Calculations on Mn2RhB2 [Cmmm, orthorhombic] (under +4.5% shear between [010] and [001]) with r²SCAN-L yield a theoretical band gap of 0.00 eV.
With GGA-PBEsol, we obtain for Hg6S3Se2Te [P3m1, trigonal] (same cell size and shape as Cd6S3Se2Te) (remark: without LO-TO splitting) a highest zone-center phonon of 273 cm⁻¹.
With GGA-PBEsol, we obtain for ZrInZn2 [P4/mmm, tetragonal] a volume of 17.7 Å³ per atom.
Calculations on HP1-silicon disulfide with HSE06+D3 yield a mean distance from S to its 2 nearest neighbours of 2.128 Å.
Calculations on GeTe3 [P4/mmm, tetragonal] with r²SCAN (remark: without LO-TO splitting) yield a highest zone-center phonon of 158 cm⁻¹.
Calculations on Cs5F4Cl [C2/m] with r²SCAN+D4 yield a volume of 29.7 Å³ per atom.
Calculations on Sr2CdBi2 [Cmc2_1, orthorhombic] with LAK yield a hole mass (harmonic mean over directions) of 0.112 m_e.
With PET-OMat-S (machine-learned potential), we obtain for CaPdPtGa2 [I-4m2, tetragonal] a shear modulus (Hill average) of 23.15 GPa, a Young's modulus (Hill average) of 63.39 GPa, an elastic constant C11 of 95.65 GPa, an elastic constant C12 of 59.96 GPa, an elastic constant C13 of 80.22 GPa and an elastic constant C33 of 119.5 GPa.
Calculations on Mo2Cr3Fe [R-3m, rhombohedral] (at p = 8 GPa) with SCAN yield a volume of 12.1 Å³ per atom.
Calculations on ZrAu2Al [Fm-3m, cubic] with GGA-PBEsol yield a formation energy of -0.59 eV per atom.
As measured, LuVO4 (I41/amd) has a density of 6.266 g/cm³ (zircon-type, single crystal, 296 K, X-ray density, single-crystal X-ray diffraction) and a = 7, c = 6.21 Å (ZrSiO4 type). With HSE, we obtain for zircon lutetium orthovanadate a density of 6.264 g/cm³, a mean distance to the nearest neighbour of 1.789 Å, a lattice constant a of 7.036 Å, a lattice constant c of 6.210 Å and a mean distance from Lu to its 8 nearest neighbours of 2.335 Å.
With HSE, we obtain for RbYS2 [P63/mmc] (+2.25% biaxial strain in the (10-10) plane) (remark: without LO-TO splitting) a highest zone-center phonon of 309 cm⁻¹.
With rSCAN, we obtain for La2GeTiO6 [R-3] an electron effective mass of 0.75 electron masses.
With PET-MAD-S 1.6 (machine-learned potential), we obtain for LiIrS2 [P-3m1, trigonal] a formation energy of -0.92 eV per atom.
With GGA-PBEsol, we obtain for In2Al2PAs3 [P-4m2] a formation energy of -0.31 eV per atom.
With HLE16, we obtain for rhombohedral LaGaO3 [R-3c] a mean electronic relative permittivity of 5.558, a long-wavelength refractive index (mean over directions) of 2.357 and a birefringence (extraordinary less ordinary index) of -0.085.
Calculations on TiGeSi [C2/m, monoclinic] (same cell size and shape as MoGeSi) with HSE yield a density of states within about 0.2 eV of the Fermi level of 0.612 states/eV per atom.
With PET-OMAD-S (machine-learned potential), we obtain for ordered Mg0.6Zn0.4O [R-3m, rhombohedral] (-1.6% biaxial strain parallel to (0001)) a mean lattice thermal conductivity at 300 K of 10.64 W/(m K), a lattice thermal conductivity across the c axis at 300 K of 12.33 W/(m K), a lattice thermal conductivity along the c axis at 300 K of 7.255 W/(m K) and a mean lattice thermal conductivity at 300 K with a single isotope of each element of 10.96 W/(m K).
With PET-OMat-S (machine-learned potential), we obtain for NiSnO2 [P6_3/mmc, hexagonal] (remark: not the ground state) an elastic constant C44 of 54.18 GPa, a Poisson's ratio (Hill average) of 0.279, a longitudinal speed of sound in a polycrystal of 5.552 km/s, a transverse speed of sound in a polycrystal of 3.072 km/s and an elastic Debye temperature of 430.6 K.
With r²SCAN+D3(BJ), we obtain for TeP2O6F2 [P-3, trigonal] (ε_biax = +1% in the (0001) plane, all other strains zero) (remark: without LO-TO splitting) a highest zone-center phonon of 1067 cm⁻¹.
With r²SCAN+rVV10, we obtain for BaNiIn [P6_3/mmc, hexagonal] a density of states within about 0.2 eV of the Fermi level of 0.809 states/eV per atom.
With r²SCAN, we obtain for AgScIrPt [F-43m, cubic] a formation energy of -0.46 eV per atom.
With MS2, we obtain for LiZrIrGe [F-43m, cubic] an electron effective mass of 0.48 electron masses.
With r²SCAN, we obtain for NbMo5 [P4/mmm, tetragonal] a resistivity times mean free path, ρλ (along c) of 7.485 10⁻¹⁶ Ω m².